Computed values

Crystal & Space group & Theory & 450 nm reflectance [%] & 550 nm reflectance [%] & 633 nm reflectance [%] & 650 nm reflectance [%] \\
\hline
Ta2Be3Al & P63/mmc & DFT-r2SCAN & 53 & 51 & 53 & 53 \\
Y3Hf3CoTe2 & P-62m, no. 189 & DFT-r2SCAN & 39 & 45 & 44 & 42 \\
LaTaIr2Al & I-4m2, no. 119 & DFT-r2SCAN & 47 & 44 & 50 & 51 \\
Ta2CSe2 & P-3m1, no. 164 & r²SCAN+rVV10 & 32 & 31 & 44 & 45 \\
SrY4Pd5 & P4/mmm, no. 123 & DFT-r2SCAN & 36 & 52 & 61 & 62 \\
TmAgSi & P-62m, no. 189 & DFT-r2SCAN & 46 & 46 & 47 & 48 \\
La2PtCu3Ga4 & P-4m2, no. 115 & DFT-r2SCAN & 50 & 56 & 62 & 62 \\
CuAu2GeSe4 & I-4, no. 82 & DFT-r2SCAN & 30 & 22 & 26 & 28 \\
TiTaC & C2/m, no. 12 & DFT-r2SCAN & 44 & 45 & 46 & 47 \\
ZrTaGe2Sb2 & P4mm, no. 99 & DFT-r2SCAN & 55 & 51 & 49 & 49 \\
WCoPt2 & I4/mmm, no. 139 & DFT-r2SCAN & 60 & 57 & 57 & 57 \\
Mg14NiZn & P-6m2, no. 187 & DFT-r2SCAN & 87 & 86 & 85 & 84 \\
NiRh7 & Fm-3m, no. 225 & DFT-r2SCAN & 77 & 80 & 82 & 82 \\
Ta4W3 & R-3m, no. 166 & DFT-r2SCAN & 51 & 54 & 55 & 55 \\
Pt3Zn & Cmmm, no. 65 & DFT-r2SCAN & 59 & 64 & 69 & 70 \\
V2B & Fddd, no. 70 & DFT-r2SCAN & 55 & 58 & 58 & 59 \\
Y4SiTe3 & Cmmm, no. 65 & r²SCAN+rVV10 & 26 & 31 & 32 & 31 \\
Ca2PdSn2 & P4/mbm & DFT-r2SCAN & 52 & 52 & 56 & 56 \\
Ti3Ru4In & R-3m & DFT-r2SCAN & 59 & 59 & 58 & 57 \\
NiCu3Zn4 & P4/mmm, no. 123 & DFT-r2SCAN & 50 & 59 & 78 & 80 \\
HfNb2 & I4/mmm, no. 139 & DFT-r2SCAN & 53 & 54 & 58 & 60 \\
NbAuZn2 & P4/mmm, no. 123 & DFT-r2SCAN & 51 & 49 & 56 & 58 \\
La2BiN & P4/nmm, no. 129 & r²SCAN+rVV10 & 37 & 37 & 36 & 36 \\
Co3Sn7 & Im-3m & DFT-r2SCAN & 55 & 57 & 59 & 59 \\
SrLaMn2O6 & I-42m, no. 121 & r²SCAN+U & 8 & 18 & 24 & 24 \\
YScSbSe & R3m, no. 160 & r²SCAN+rVV10 & 35 & 39 & 39 & 39 \\
NbRh6Pt2 & C2/m, no. 12 & DFT-r2SCAN & 70 & 72 & 72 & 73 \\
La2Pd9Al & Cmmm, no. 65 & DFT-r2SCAN & 55 & 58 & 61 & 61 \\
Zr6FeGe2 & P-62m & DFT-r2SCAN & 48 & 52 & 54 & 55 \\
Cr2MnRu & P4mm, no. 99 & DFT-r2SCAN & 58 & 57 & 53 & 53 \\
BaAg5Al2 & Immm, no. 71 & DFT-r2SCAN & 63 & 77 & 81 & 81 \\
Rb3Mn4F12 & Im-3m, no. 229 & r²SCAN+U & 2 & 1 & 0.0 & 0.0 \\